DFT-LDA predicts that a 2D sheet of ZrS2 (+1.2% uniaxial strain in its plane, at right angles to a shortest lattice vector) has a lowest optical phonon at the zone centre (negative if imaginary) of 158.0 cm⁻¹.
DFT (PBEsol) gives NbP [I41md] (-3% biaxial strain in the (110) plane) a lowest optical phonon at the zone centre (negative if imaginary) of 186.8 cm⁻¹.
PET-MAD-S 1.6+D3(BJ) (machine-learned potential) gives GaAl3N4 [No. 156] (+0.8% uniaxial strain along [0001]) a lowest optical phonon at the zone centre (negative if imaginary) of 135.2 cm⁻¹.
MACE-MPA-0 (machine-learned potential) gives B2 RuAl [Pm-3m] (-1% biaxial strain in the (001) plane) a lowest optical phonon at the zone centre (negative if imaginary) of 295.6 cm⁻¹.
DFT-LDA gives GaAlAsSb [No. 160] a lowest optical phonon at the zone centre (negative if imaginary) of 57.27 cm⁻¹.
PET-MAD-S 1.6+D3(BJ) (machine-learned potential) predicts that Al3PAs2 [No. 156] has a lowest optical phonon at the zone centre (negative if imaginary) of 67.94 cm⁻¹.
SevenNet-l3i5 (machine-learned potential) predicts that Lu2GaAlO6 [No. 146] has a lowest optical phonon at the zone centre (negative if imaginary) of 118.1 cm⁻¹.
GFN1-xTB (tight binding) gives Ga2Al4NAs5 [No. 156] a lowest optical phonon at the zone centre (negative if imaginary) of 27.94 cm⁻¹.
DFT (PBE) predicts that NiAs2 [No. 15] has a lowest optical phonon at the zone centre (negative if imaginary) of 93.64 cm⁻¹.
DFT (PBE) gives TiSiO4 [No. 216] a lowest optical phonon at the zone centre (negative if imaginary) of -29.70 cm⁻¹.
PET-MAD-S 1.6 (machine-learned potential) gives Ti5C2N3 [No. 166] a lowest optical phonon at the zone centre (negative if imaginary) of 137.1 cm⁻¹.
MACE-MPA-0 (machine-learned potential) gives LiBiHf2O6 [No. 121] a lowest optical phonon at the zone centre (negative if imaginary) of -220.7 cm⁻¹.